Calculated properties

1. KPbBiBr6 in P-31c: r2SCAN+rVV10 hole effective mass mh* in the (001) plane 10 mₑ, c-axis hole effective mass 2.5 mₑ
2. C5H4O4 in Cmcm: r2SCAN+rVV10 hole effective mass along the a axis 2.2 mₑ, hole effective mass along b 2.2 mₑ, c-axis hole effective mass 21 mₑ